{"compound": "thin melt-quenched TiN liner on MnP-type RhSi(010)", "system": "film areal density 44×10¹⁴ cm⁻², averaged over 2 structural models, A = 142 Å²", "method": "DFT (r2SCAN)", "remark": "a learned potential made the layer", "mean Rh-N bond length between added atoms and substrate [angstrom]": 2.13, "mean Rh-Ti bond length between added atoms and substrate [angstrom]": 2.96, "mean Si-N bond length between added atoms and substrate [angstrom]": 1.83, "mean Si-Ti bond length between added atoms and substrate [angstrom]": 2.74}
{"compound": "thin melt-quenched Si3N4 film on fcc Rh(100)", "system": "film areal density 48×10¹⁴ cm⁻², averaged over 2 structural models, A = 116 Å²", "method": "DFT (r2SCAN)", "remark": "a learned potential made the layer", "mean Rh-N bond length between added atoms and substrate [angstrom]": 2.08, "mean Rh-Si bond length between added atoms and substrate [angstrom]": 2.62}